Simulation summary

With TASK on r²SCAN geometries, we obtain for the F-43m InP host with silicon incorporated at 3.7% of the phosphorus lattice positions (7.3×10²⁰ cm⁻³) (neutral dopant repeated periodically, cell clamped at the dopant-free r2SCAN+rVV10 lattice, SO coupling ignored) (remark: not checked against measurements) a band velocity relative to the undoped band's (corrected for the array's band folding, at the Fermi surface) of 0.98, a spectral weight kept by the unfolded band (at the Fermi surface) of 74 %, a share of the band on Si (at the Fermi surface) of 9.6 % and a share of the band on the replaced atom before doping (at the Fermi surface) of 2.8 %. Calculations on Al-doped Si$_3$Ge (P-4m2, 3.12% of Ge sites substituted, 3.8×10²⁰ cm⁻³) (chemically ordered alloy, periodic neutral impurities, r2SCAN lattice of the undoped host, spin-orbit coupling neglected) with HSE06 on r²SCAN geometries (remark: not checked against measurements) yield a band velocity relative to the undoped band's (corrected for the array's band folding, at the Fermi surface) of 0.98, a spectral weight kept by the unfolded band (at the Fermi surface) of 92 %, a share of the band on Al (at the Fermi surface) of 2.3 % and a share of the band on the replaced atom before doping (at the Fermi surface) of 1.1 %. Calculations on the 3C polytype of SiC (F-43m) with gallium substituting for 3.7% of the silicon at a dopant density of 1.8×10²¹ cm⁻³ (periodic charge-neutral doping, pristine r2SCAN lattice constants, SOC not included) with LAK on r²SCAN geometries (remark: not checked against measurements) yield a band velocity relative to the undoped band's (corrected for the array's band folding, at the Fermi surface) of 0.90, a spectral weight kept by the unfolded band (at the Fermi surface) of 76 %, a share of the band on Ga (at the Fermi surface) of 7.6 % and a share of the band on the replaced atom before doping (at the Fermi surface) of 1.0 %. With DFT-r2SCAN, we obtain for Cl-doped β-Ga$_2$O$_3$ (C2/m, 5.56% of O sites substituted, 3.2×10²¹ cm⁻³) (periodic array of neutral dopants, site beside 3 Ga (1 of them tetrahedral), at the undoped r2SCAN lattice, no spin-orbit coupling) (remark: not checked against measurements) a band velocity relative to the undoped band's (corrected for the array's band folding, at the Fermi surface) of 0.94, a spectral weight kept by the unfolded band (at the Fermi surface) of 86 %, a share of the band on Cl (at the Fermi surface) of 2.6 % and a share of the band on the replaced atom before doping (at the Fermi surface) of 3.3 %. With LAK on r²SCAN geometries, we obtain for In$_2$O$_3$ (Ia-3) doped with titanium to 9.5×10²⁰ cm⁻³ (3.12% of the indium sites) (periodic neutral impurity centers of point group 2, first coordination shell of 6 O, pristine r2SCAN lattice vectors, non-SOC calculation) (remark: not checked against measurements; another form is close in energy, and other methods may prefer it) a band velocity relative to the undoped band's (corrected for the array's band folding, at the Fermi surface) of 0.96, a spectral weight kept by the unfolded band (at the Fermi surface) of 96 %, a share of the band on Ti (at the Fermi surface) of 1.2 % and a share of the band on the replaced atom before doping (at the Fermi surface) of 1.7 %. With DFT-r2SCAN, we obtain for P6_3mc ZnO with a substitutional Si_Zn concentration of 5.9×10²⁰ cm⁻³ (1.39% of Zn sites) (periodic charge-neutral doping, pristine r2SCAN lattice constants, SOC not included) (remark: not checked against measurements) a band velocity relative to the undoped band's (corrected for the array's band folding, at the Fermi surface) of 1, a spectral weight kept by the unfolded band (at the Fermi surface) of 97 %, a share of the band on Si (at the Fermi surface) of 0.3 % and a share of the band on the replaced atom before doping (at the Fermi surface) of 0.6 %. With HSE06 on r²SCAN geometries, we obtain for β-Ga2O3 (C2/m) with W on 8.33% of the Ga sites (3.2×10²¹ cm⁻³) (periodic array of neutral dopants, site beside 6 O, at the undoped r2SCAN lattice, site symmetry m, no spin-orbit coupling) (remark: not checked against measurements) a band velocity relative to the undoped band's (corrected for the array's band folding, conduction band, at the level that one electron per dopant would reach) of 0.95, a spectral weight kept by the unfolded band (conduction band, at the level that one electron per dopant would reach) of 92 %, a share of the band on W (conduction band, at the level that one electron per dopant would reach) of 3.1 % and a share of the band on the replaced atom before doping (conduction band, at the level that one electron per dopant would reach) of 4.1 %. With TASK on r²SCAN geometries, we obtain for the F-43m InAs host with beryllium incorporated at 1.56% of the indium lattice positions (2.8×10²⁰ cm⁻³) (neutral dopant repeated periodically, cell clamped at the dopant-free r2SCAN+rVV10 lattice, SO coupling ignored) (remark: not checked against measurements) a band velocity relative to the undoped band's (corrected for the array's band folding, at the Fermi surface) of 0.98, a spectral weight kept by the unfolded band (at the Fermi surface) of 99 %, a share of the band on Be (at the Fermi surface) of 0.2 % and a share of the band on the replaced atom before doping (at the Fermi surface) of 0.4 %. With TASK on r²SCAN geometries, we obtain for ZnO (space group P63mc) doped with 1.2×10²¹ cm⁻³ Ta (2.78% of the Zn sublattice) (neutral dopant in a 3m configuration, repeated periodically, cell clamped at the dopant-free r2SCAN lattice, SO coupling ignored) (remark: not checked against measurements; its carriers are neither clearly free nor bound) a band velocity relative to the undoped band's (corrected for the array's band folding, conduction band, at the level that one electron per dopant would reach) of 0.79, a spectral weight kept by the unfolded band (conduction band, at the level that one electron per dopant would reach) of 65 %, a share of the band on Ta (conduction band, at the level that one electron per dopant would reach) of 3.3 % and a share of the band on the replaced atom before doping (conduction band, at the level that one electron per dopant would reach) of 1.2 %. With TASK on r²SCAN geometries, we obtain for Si (Fd-3m) with Al on 0.781% of the Si sites (3.9×10²⁰ cm⁻³) (periodic array of neutral dopants, at the undoped r2SCAN lattice, no spin-orbit coupling) (remark: not checked against measurements) a band velocity relative to the undoped band's (corrected for the array's band folding, at the Fermi surface) of 0.96, a spectral weight kept by the unfolded band (at the Fermi surface) of 90 %, a share of the band on Al (at the Fermi surface) of 2.7 % and a share of the band on the replaced atom before doping (at the Fermi surface) of 0.8 %. With DFT-r2SCAN, we obtain for P63mc 4H-SiC with 0.781% substitution of C by N (3.8×10²⁰ cm⁻³) (charge-neutral periodic doping, hexagonal site bonded to 4 silicon atoms, cell fixed to the undoped r2SCAN lattice, dopant site symmetry 3m, no spin-orbit interaction) (remark: not checked against measurements; another form is close in energy, and other methods may prefer it) a band velocity relative to the undoped band's (corrected for the array's band folding, at the Fermi surface) of 0.95, a spectral weight kept by the unfolded band (at the Fermi surface) of 81 %, a share of the band on N (at the Fermi surface) of 1.3 % and a share of the band on the replaced atom before doping (at the Fermi surface) of 0.1 %. With TASK on r²SCAN geometries, we obtain for Sb-doped Si$_3$Ge (P-4m2, 0.694% of Si sites substituted, 2.5×10²⁰ cm⁻³) (ordered alloy, periodic array of neutral dopants, site beside 2 Si and 2 Ge, at the undoped r2SCAN lattice, site symmetry mm2, no spin-orbit coupling) (remark: not checked against measurements; another form is close in energy, and other methods may prefer it) a band velocity relative to the undoped band's (corrected for the array's band folding, at the Fermi surface) of 1.01, a spectral weight kept by the unfolded band (at the Fermi surface) of 99 %, a share of the band on Sb (at the Fermi surface) of 1.5 % and a share of the band on the replaced atom before doping (at the Fermi surface) of 0.5 %. With LAK on r²SCAN+rVV10 geometries, we obtain for substitutionally doped 2H-MoTe$_2$ (P63/mmc, Nb on Mo, site fraction 12.5%, N_Nb = 1.6×10²¹ cm⁻³) (periodically doped bulk layered solid, neutral dopants, cell held at the pristine r2SCAN+rVV10 size and shape, no spin-orbit interaction) (remark: not checked against measurements; the band is ill-defined at some k-points) a band velocity relative to the undoped band's (corrected for the array's band folding, at the Fermi surface) of 0.91, a spectral weight kept by the unfolded band (at the Fermi surface) of 73 %, a share of the band on Nb (at the Fermi surface) of 11 % and a share of the band on the replaced atom before doping (at the Fermi surface) of 10 %. With LAK on r²SCAN geometries, we obtain for P42/mnm SnO$_2$ with [F_O] = 1.7×10²¹ cm⁻³ (3.12% of O sites) (periodic charge-neutral doping, pristine r2SCAN lattice constants, SOC not included) (remark: not checked against measurements) a band velocity relative to the undoped band's (corrected for the array's band folding, at the Fermi surface) of 0.99, a spectral weight kept by the unfolded band (at the Fermi surface) of 97 %, a share of the band on F (at the Fermi surface) of 1.1 % and a share of the band on the replaced atom before doping (at the Fermi surface) of 1.4 %. With TASK on r²SCAN geometries, we obtain for Si-doped SnO$_2$ (P42/mnm, 2.08% of Sn sites substituted, 5.7×10²⁰ cm⁻³) (periodic charge-neutral doping, pristine r2SCAN lattice constants, SOC not included) (remark: not checked against measurements) a band velocity relative to the undoped band's (corrected for the array's band folding, conduction band, at the level that one electron per dopant would reach) of 1, a spectral weight kept by the unfolded band (conduction band, at the level that one electron per dopant would reach) of 99 %, a share of the band on Si (conduction band, at the level that one electron per dopant would reach) of 0.4 % and a share of the band on the replaced atom before doping (conduction band, at the level that one electron per dopant would reach) of 1.2 %. With HSE06 on r²SCAN geometries, we obtain for P42/mnm SnO$_2$ with [As_Sn] = 1.7×10²¹ cm⁻³ (6.25% of Sn sites) (periodic charge-neutral doping, pristine r2SCAN lattice constants, SOC not included) (remark: not checked against measurements; the mass is rough, as the band is strongly mixed) a band velocity relative to the undoped band's (corrected for the array's band folding, at the Fermi surface) of 1. Calculations on Te-site-doped 2H-MoTe$_2$ (P63/mmc) with an atomic ratio As/(Te + As) of 2.08% (5.4×10²⁰ cm⁻³) (periodically doped bulk layered solid, neutral dopants, cell held at the pristine r2SCAN+rVV10 size and shape, no spin-orbit interaction) with TASK on r²SCAN+rVV10 geometries (remark: not checked against measurements; the mass is rough, as the band is strongly mixed) yield a band velocity relative to the undoped band's (corrected for the array's band folding, at the Fermi surface) of 1.15. Calculations on silicon (space group Fd-3m) with a substitutional tin concentration of 1.5×10²¹ atoms/cm³ (3.12 at.%) (periodic charge-neutral doping, pristine r2SCAN lattice constants, SOC not included) with TASK on r²SCAN geometries (remark: not checked against measurements) yield a band velocity relative to the undoped band's (corrected for the array's band folding, conduction band, at the level that one electron per dopant would reach) of 1.01, a spectral weight kept by the unfolded band (conduction band, at the level that one electron per dopant would reach) of 98 %, a share of the band on Sn (conduction band, at the level that one electron per dopant would reach) of 4.4 % and a share of the band on the replaced atom before doping (conduction band, at the level that one electron per dopant would reach) of 3.1 %. Calculations on germanium (space group Fd-3m) substitutionally doped with antimony to 2.0×10²⁰ atoms/cm³ (0.463 atomic percent) (neutral dopants in a periodic supercell, undoped r2SCAN lattice parameters, without SOC, CBM taken at L) with DFT-r2SCAN (remark: not checked against measurements) yield a band velocity relative to the undoped band's (corrected for the array's band folding, at the Fermi surface) of 1, a spectral weight kept by the unfolded band (at the Fermi surface) of 99 %, a share of the band on Sb (at the Fermi surface) of 1.0 % and a share of the band on the replaced atom before doping (at the Fermi surface) of 0.5 %. Calculations on ZnO (space group P63mc) doped with 1.2×10²¹ cm⁻³ Nb (2.78% of the Zn sublattice) (periodic array of neutral dopants, at the undoped r2SCAN lattice, site symmetry m, no spin-orbit coupling) with DFT-r2SCAN (remark: not checked against measurements; another form is close in energy, and other methods may prefer it; the mass is rough, as the band is strongly mixed; dopant states pin the Fermi level, so the carrier count is an estimate) yield a band velocity relative to the undoped band's (corrected for the array's band folding, conduction band, at the level that one electron per dopant would reach) of 0.86. Calculations on Hf-doped β-Ga$_2$O$_3$ (C2/m, 8.33% of Ga sites substituted, 3.2×10²¹ cm⁻³) (r2SCAN cell dimensions of the dopant-free crystal, periodic neutral dopants on 6-coordinate sites with O ligands, spin-orbit effects excluded) with LAK on r²SCAN geometries (remark: not checked against measurements) yield a band velocity relative to the undoped band's (corrected for the array's band folding, at the Fermi surface) of 0.94, a spectral weight kept by the unfolded band (at the Fermi surface) of 91 %, a share of the band on Hf (at the Fermi surface) of 5.0 % and a share of the band on the replaced atom before doping (at the Fermi surface) of 4.0 %. With LAK on r²SCAN geometries, we obtain for the 3C polytype of SiC (F-43m) with indium substituting for 3.12% of the carbon at a dopant density of 1.5×10²¹ cm⁻³ (periodic charge-neutral doping, pristine r2SCAN lattice constants, SOC not included) (remark: not checked against measurements) a band velocity relative to the undoped band's (corrected for the array's band folding, valence band, at the level that one hole per dopant would reach) of 0.92, a spectral weight kept by the unfolded band (valence band, at the level that one hole per dopant would reach) of 68 %, a share of the band on In (valence band, at the level that one hole per dopant would reach) of 0.9 % and a share of the band on the replaced atom before doping (valence band, at the level that one hole per dopant would reach) of 2.3 %. Calculations on InGaZnO$_4$:Ti (R3m) at a doping concentration of 4.9×10²⁰ cm⁻³ (4% of Ga replaced) (Ga/Zn layer-ordered crystal, periodic neutral dopants, pristine r2SCAN cell, no SOC) with DFT-r2SCAN (remark: not checked against measurements) yield a band velocity relative to the undoped band's (corrected for the array's band folding, at the Fermi surface) of 0.98, a spectral weight kept by the unfolded band (at the Fermi surface) of 99 %, a share of the band on Ti (at the Fermi surface) of 0.2 % and a share of the band on the replaced atom before doping (at the Fermi surface) of 0.6 %. With HSE06 on r²SCAN geometries, we obtain for InP (F-43m) with S on 3.12% of the P sites (6.1×10²⁰ cm⁻³) (periodic array of neutral dopants, at the undoped r2SCAN+rVV10 lattice, no spin-orbit coupling) (remark: not checked against measurements) a band velocity relative to the undoped band's (corrected for the array's band folding, at the Fermi surface) of 0.98, a spectral weight kept by the unfolded band (at the Fermi surface) of 97 %, a share of the band on S (at the Fermi surface) of 2.3 % and a share of the band on the replaced atom before doping (at the Fermi surface) of 1.3 %. Calculations on germanium (space group Fd-3m) with a substitutional carbon concentration of 1.4×10²¹ atoms/cm³ (3.12 at.%) (neutral dopants in a periodic supercell, undoped r2SCAN lattice parameters, without SOC, CBM taken at L) with HSE06 on r²SCAN geometries (remark: not checked against measurements) yield a band velocity relative to the undoped band's (corrected for the array's band folding, conduction band, at the level that one electron per dopant would reach) of 0.94, a spectral weight kept by the unfolded band (conduction band, at the level that one electron per dopant would reach) of 80 %, a share of the band on C (conduction band, at the level that one electron per dopant would reach) of 5.0 % and a share of the band on the replaced atom before doping (conduction band, at the level that one electron per dopant would reach) of 3.1 %. With LAK on r²SCAN geometries, we obtain for lanthanum-doped In$_2$O$_3$ (Ia-3) with [La_In] = 1.9×10²¹ cm⁻³ (6.25% of that sublattice) (periodic neutral impurity centers of point group 2, first coordination shell of 6 O, pristine r2SCAN lattice vectors, non-SOC calculation) (remark: not checked against measurements; another form is close in energy, and other methods may prefer it) a band velocity relative to the undoped band's (corrected for the array's band folding, conduction band, at the level that one electron per dopant would reach) of 1, a spectral weight kept by the unfolded band (conduction band, at the level that one electron per dopant would reach) of 92 %, a share of the band on La (conduction band, at the level that one electron per dopant would reach) of 0.9 % and a share of the band on the replaced atom before doping (conduction band, at the level that one electron per dopant would reach) of 3.4 %. With LAK on r²SCAN geometries, we obtain for P42/mnm SnO$_2$ with [Pb_Sn] = 1.7×10²¹ cm⁻³ (6.25% of Sn sites) (periodic charge-neutral doping, pristine r2SCAN lattice constants, SOC not included) (remark: not checked against measurements) a band velocity relative to the undoped band's (corrected for the array's band folding, conduction band, at the level that one electron per dopant would reach) of 0.93, a spectral weight kept by the unfolded band (conduction band, at the level that one electron per dopant would reach) of 67 %, a share of the band on Pb (conduction band, at the level that one electron per dopant would reach) of 24 % and a share of the band on the replaced atom before doping (conduction band, at the level that one electron per dopant would reach) of 3.4 %. With DFT-r2SCAN, we obtain for β-Ga2O3 (C2/m) with La on 4.17% of the Ga sites (1.6×10²¹ cm⁻³) (periodic array of neutral dopants, site beside 6 O, at the undoped r2SCAN lattice, site symmetry m, no spin-orbit coupling) (remark: not checked against measurements) a band velocity relative to the undoped band's (corrected for the array's band folding, conduction band, at the level that one electron per dopant would reach) of 1, a spectral weight kept by the unfolded band (conduction band, at the level that one electron per dopant would reach) of 91 %, a share of the band on La (conduction band, at the level that one electron per dopant would reach) of 0.7 % and a share of the band on the replaced atom before doping (conduction band, at the level that one electron per dopant would reach) of 2.0 %. With LAK on r²SCAN geometries, we obtain for the F-43m InP host with tellurium incorporated at 3.12% of the phosphorus lattice positions (6.1×10²⁰ cm⁻³) (neutral dopant repeated periodically, cell clamped at the dopant-free r2SCAN+rVV10 lattice, SO coupling ignored) (remark: not checked against measurements) a band velocity relative to the undoped band's (corrected for the array's band folding, at the Fermi surface) of 1, a spectral weight kept by the unfolded band (at the Fermi surface) of 99 %, a share of the band on Te (at the Fermi surface) of 1.9 % and a share of the band on the replaced atom before doping (at the Fermi surface) of 1.3 %. Calculations on P42/mnm SnO$_2$ with [H_O] = 1.1×10²¹ cm⁻³ (2.08% of O sites) (periodic charge-neutral doping, pristine r2SCAN lattice constants, SOC not included) with LAK on r²SCAN geometries (remark: not checked against measurements) yield a band velocity relative to the undoped band's (corrected for the array's band folding, at the Fermi surface) of 0.71, a spectral weight kept by the unfolded band (at the Fermi surface) of 72 %, a share of the band on H (at the Fermi surface) of 0.7 % and a share of the band on the replaced atom before doping (at the Fermi surface) of 0.9 %. With DFT-r2SCAN, we obtain for the 4H polytype of SiC (P6₃mc) with tin substituted for 2.78% of its silicon atoms (1.3×10²¹ dopants per cm³) (charge-neutral periodic doping, hexagonal site bonded to 4 carbon atoms, cell fixed to the undoped r2SCAN lattice, dopant site symmetry 3m, no spin-orbit interaction) (remark: not checked against measurements; another form is close in energy, and other methods may prefer it) a band velocity relative to the undoped band's (corrected for the array's band folding, conduction band, at the level that one electron per dopant would reach) of 0.99, a spectral weight kept by the unfolded band (conduction band, at the level that one electron per dopant would reach) of 96 %, a share of the band on Sn (conduction band, at the level that one electron per dopant would reach) of 2.2 % and a share of the band on the replaced atom before doping (conduction band, at the level that one electron per dopant would reach) of 1.9 %. With LAK on r²SCAN geometries, we obtain for InGaZnO$_4$:Sb (R3m) at a doping concentration of 4.9×10²⁰ cm⁻³ (4% of Ga replaced) (Ga/Zn layer-ordered crystal, periodic neutral dopants, pristine r2SCAN cell, no SOC) (remark: not checked against measurements) a band velocity relative to the undoped band's (corrected for the array's band folding, conduction band, at the level that one electron per dopant would reach) of 0.90, a spectral weight kept by the unfolded band (conduction band, at the level that one electron per dopant would reach) of 79 %, a share of the band on Sb (conduction band, at the level that one electron per dopant would reach) of 4.0 % and a share of the band on the replaced atom before doping (conduction band, at the level that one electron per dopant would reach) of 0.7 %.